At the MACE-MPA-0 (machine-learned potential) level, Hg2SSe (I41/amd) shows a shear modulus (Hill average) of 19.18 GPa, a Young's modulus (Hill average) of 52.02 GPa, an elastic constant C11 of 84.81 GPa, an elastic constant C12 of 47.88 GPa, an elastic constant C13 of 48.98 GPa and an elastic constant C33 of 82.41 GPa. At the PBEsol+D3(BJ)-ATM level, AlCd7 (Fm-3m) shows a shear modulus (Hill average) of 24.26 GPa, a Young's modulus (Hill average) of 65.50 GPa, an elastic constant C11 of 126.8 GPa, an elastic constant C12 of 45.57 GPa, an elastic constant C44 of 16.96 GPa and a Poisson's ratio (Hill average) of 0.350. According to PET-OMat-S (machine-learned potential), Ag2MgSe4Zr (I-4) has a shear modulus (Hill average) of 10.15 GPa, a Young's modulus (Hill average) of 28.33 GPa, an elastic constant C11 of 53.83 GPa, an elastic constant C12 of 40.10 GPa, an elastic constant C13 of 40.87 GPa and an elastic constant C33 of 54.98 GPa. At the SG4 level, BiNa2Rb (Pmmn) shows a shear modulus (Hill average) of 6.33 GPa, a Young's modulus (Hill average) of 15.94 GPa, a Poisson's ratio (Hill average) of 0.260, a longitudinal speed of sound in a polycrystal of 2.278 km/s, a transverse speed of sound in a polycrystal of 1.298 km/s and an elastic Debye temperature of 128.2 K. At the PBEsol level, FeMn2O6Ti (R3) (remark: doubtful: differences from other cells or methods may come from unequal k-meshes, smearings or other settings) shows a shear modulus (Hill average) of 65.15 GPa, a Young's modulus (Hill average) of 173.9 GPa, an elastic constant C11 of 281.5 GPa, an elastic constant C12 of 130.9 GPa, an elastic constant C13 of 121.2 GPa and an elastic constant C33 of 271.0 GPa. According to MACE-MPA-0 (machine-learned potential), InAlB2N4 (P3m1) has a shear modulus (Hill average) of 69.34 GPa, a Young's modulus (Hill average) of 187.6 GPa, an elastic constant C11 of 310.5 GPa, an elastic constant C12 of 151.8 GPa, an elastic constant C13 of 130.9 GPa and an elastic constant C33 of 495.4 GPa. At the PET-OMat-S (machine-learned potential) level, Cd3Pt (I4/mmm) shows a shear modulus (Hill average) of 22.76 GPa, a Young's modulus (Hill average) of 62.96 GPa, an elastic constant C11 of 105.6 GPa, an elastic constant C12 of 93.50 GPa, an elastic constant C13 of 71.29 GPa and an elastic constant C33 of 123.1 GPa. At the PET-OMat-S (machine-learned potential) level, Co2Ga2Ge (P-3m1) shows a shear modulus (Hill average) of 70.81 GPa, a Young's modulus (Hill average) of 181.7 GPa, an elastic constant C11 of 230.8 GPa, an elastic constant C12 of 107.6 GPa, an elastic constant C13 of 78.19 GPa and an elastic constant C33 of 266.4 GPa. According to PET-OMat-S (machine-learned potential), Mn5Ru (P-62m) has a shear modulus (Hill average) of 102.6 GPa, a Young's modulus (Hill average) of 267.5 GPa, an elastic constant C11 of 370.5 GPa, an elastic constant C12 of 176.5 GPa, an elastic constant C13 of 143.1 GPa and an elastic constant C33 of 378.5 GPa. At the PET-MAD-S 1.6 (machine-learned potential) level, Bi4Hf2Ta3 (Cm) shows a shear modulus (Hill average) of 36.40 GPa, a Young's modulus (Hill average) of 93.64 GPa, a Poisson's ratio (Hill average) of 0.286, a longitudinal speed of sound in a polycrystal of 3.007 km/s, a transverse speed of sound in a polycrystal of 1.646 km/s and an elastic Debye temperature of 189.8 K. According to PET-OMat-S (machine-learned potential), Al3As2P (I-4m2) has a shear modulus (Hill average) of 41.61 GPa, a Young's modulus (Hill average) of 104.7 GPa, an elastic constant C11 of 136.1 GPa, an elastic constant C12 of 27.59 GPa, an elastic constant C13 of 52.67 GPa and an elastic constant C33 of 109.6 GPa. At the r2SCAN level, UAsS (P4/nmm) (remark: doubtful) shows a shear modulus (Hill average) of 56.98 GPa, a Young's modulus (Hill average) of 140.1 GPa, an elastic constant C11 of 160.3 GPa, an elastic constant C12 of 74.09 GPa, an elastic constant C13 of 40.70 GPa and an elastic constant C33 of 149.7 GPa. According to PET-OMat-S (machine-learned potential), Al3Fe2Ni (P4/mmm) has a shear modulus (Hill average) of 89.78 GPa, a Young's modulus (Hill average) of 228.2 GPa, an elastic constant C11 of 227.8 GPa, an elastic constant C12 of 145.5 GPa, an elastic constant C13 of 123.1 GPa and an elastic constant C33 of 257.8 GPa. According to PET-OMat-S (machine-learned potential), Cr8N (P42/mnm) (on the lattice of V8N) has a shear modulus (Hill average) of 90.79 GPa, a Young's modulus (Hill average) of 232.4 GPa, an elastic constant C11 of 311.3 GPa, an elastic constant C12 of 146.6 GPa, an elastic constant C13 of 97.28 GPa and an elastic constant C33 of 287.8 GPa. According to SevenNet-l3i5+D3(BJ) (machine-learned potential), F6O2SiZn3 (P-3m1) has a shear modulus (Hill average) of 22.90 GPa, a Young's modulus (Hill average) of 58.94 GPa, an elastic constant C11 of 91.05 GPa, an elastic constant C12 of 47.88 GPa, an elastic constant C13 of 25.71 GPa and an elastic constant C33 of 55.84 GPa. According to PET-OMat-S (machine-learned potential), AuBiSe3Sr (P21/m) has a shear modulus (Hill average) of 14.87 GPa, a Young's modulus (Hill average) of 39.44 GPa, a Poisson's ratio (Hill average) of 0.326, a longitudinal speed of sound in a polycrystal of 2.784 km/s, a transverse speed of sound in a polycrystal of 1.413 km/s and an elastic Debye temperature of 156.9 K. According to PET-OMat-S (machine-learned potential), LiSmAg2P2 (P-3m1) has a shear modulus (Hill average) of 36.77 GPa, a Young's modulus (Hill average) of 95.31 GPa, an elastic constant C11 of 169.4 GPa, an elastic constant C12 of 61.34 GPa, an elastic constant C13 of 35.21 GPa and an elastic constant C33 of 117.4 GPa. According to PET-OMat-S (machine-learned potential), Ga5Ru2Sr (Immm) has a shear modulus (Hill average) of 23.79 GPa, a Young's modulus (Hill average) of 63.12 GPa, a Poisson's ratio (Hill average) of 0.327, a longitudinal speed of sound in a polycrystal of 3.667 km/s, a transverse speed of sound in a polycrystal of 1.859 km/s and an elastic Debye temperature of 231.5 K. According to PET-OMat-S (machine-learned potential), AuCuPdSn (Ama2) has a shear modulus (Hill average) of 20.85 GPa, a Young's modulus (Hill average) of 58.99 GPa, a Poisson's ratio (Hill average) of 0.415, a longitudinal speed of sound in a polycrystal of 3.456 km/s, a transverse speed of sound in a polycrystal of 1.319 km/s and an elastic Debye temperature of 173.8 K. At the HSE06 level, YMnC (P42/mmc) (remark: not the ground state; doubtful) shows a shear modulus (Hill average) of 51.72 GPa, a Young's modulus (Hill average) of 130.9 GPa, an elastic constant C11 of 149.3 GPa, an elastic constant C12 of 65.70 GPa, an elastic constant C13 of 62.13 GPa and an elastic constant C33 of 157.0 GPa. At the HSE06 level, Fe3RhSi4 (R3) (remark: doubtful) shows a shear modulus (Hill average) of 105.4 GPa, a Young's modulus (Hill average) of 262.4 GPa, an elastic constant C11 of 309.1 GPa, an elastic constant C12 of 96.54 GPa, an elastic constant C13 of 99.69 GPa and an elastic constant C33 of 332.6 GPa. According to PBEsol, double perovskite barium calcium tungstate (Fm-3m) has a shear modulus (Hill average) of 67.26 GPa, a Young's modulus (Hill average) of 171.0 GPa, an elastic constant C11 of 250.7 GPa, an elastic constant C12 of 61.72 GPa and an elastic constant C44 of 53.43 GPa. According to MACE-MPA-0 (machine-learned potential), B4InNP4 (R3m) has a shear modulus (Hill average) of 31.21 GPa, a Young's modulus (Hill average) of 81.67 GPa, an elastic constant C11 of 214.8 GPa, an elastic constant C12 of 102.5 GPa, an elastic constant C13 of 15.75 GPa and an elastic constant C33 of 72.52 GPa. According to PET-OMAD-S (machine-learned potential), ZrPdCuIn (P-43m) has a shear modulus (Hill average) of 42.30 GPa, a Young's modulus (Hill average) of 114.5 GPa, a highest zone-centre vibration of the computed cell of 199.1 cm⁻¹, an energy relative to the F-43m order of 4.615 meV/atom, a Poisson's ratio (Hill average) of 0.353 and a longitudinal speed of sound in a polycrystal of 4.471 km/s. According to MACE-MPA-0 (machine-learned potential), CrGeO4 (P-421m) has a shear modulus (Hill average) of 96.86 GPa, a Young's modulus (Hill average) of 249.7 GPa, an elastic constant C11 of 255.8 GPa, an elastic constant C12 of 164.5 GPa, an elastic constant C13 of 131.9 GPa and an elastic constant C33 of 432.5 GPa. At the PET-OMat-S (machine-learned potential) level, CrSb2Zr6 (P-62m) shows a shear modulus (Hill average) of 46.27 GPa, a Young's modulus (Hill average) of 120.7 GPa, an elastic constant C11 of 160.3 GPa, an elastic constant C12 of 85.04 GPa, an elastic constant C13 of 73.78 GPa and an elastic constant C33 of 141.4 GPa. At the r²SCAN+D3(BJ) level, AuPS2 (Pm) shows a shear modulus (Hill average) of 17.63 GPa, a Young's modulus (Hill average) of 44.62 GPa and a Poisson's ratio (Hill average) of 0.266. At the PET-OMAD-S (machine-learned potential) level, NaSbSeTe (R3m) shows a shear modulus (Hill average) of 16.32 GPa, a Young's modulus (Hill average) of 41.72 GPa, an elastic constant C11 of 59.74 GPa, an elastic constant C12 of 19.73 GPa, an elastic constant C13 of 21.07 GPa and an elastic constant C33 of 42.68 GPa. At the SevenNet-l3i5 (machine-learned potential) level, Cs3NaS4 (Immm) shows a shear modulus (Hill average) of 7.86 GPa, a Young's modulus (Hill average) of 19.77 GPa, a Poisson's ratio (Hill average) of 0.257, a longitudinal speed of sound in a polycrystal of 2.788 km/s, a transverse speed of sound in a polycrystal of 1.594 km/s and an elastic Debye temperature of 158.4 K. According to PET-MAD-S 1.6 (machine-learned potential), HfN4W3 (C2/m) has a shear modulus (Hill average) of 191.1 GPa, a Young's modulus (Hill average) of 475.2 GPa, a Poisson's ratio (Hill average) of 0.243, a longitudinal speed of sound in a polycrystal of 6.016 km/s, a transverse speed of sound in a polycrystal of 3.504 km/s and an elastic Debye temperature of 528.8 K. At the MACE-MPA-0 (machine-learned potential) level, AsCa2O6Ru (C2/m) shows a shear modulus (Hill average) of 41.56 GPa, a Young's modulus (Hill average) of 114.5 GPa, a Poisson's ratio (Hill average) of 0.378, a longitudinal speed of sound in a polycrystal of 6.458 km/s, a transverse speed of sound in a polycrystal of 2.862 km/s and an elastic Debye temperature of 425.7 K. According to PET-OMat-S+D3(BJ) (machine-learned potential), Bi3ScSe4Te2 (Cm) has a shear modulus (Hill average) of 19.36 GPa, a Young's modulus (Hill average) of 49.23 GPa and a Poisson's ratio (Hill average) of 0.272.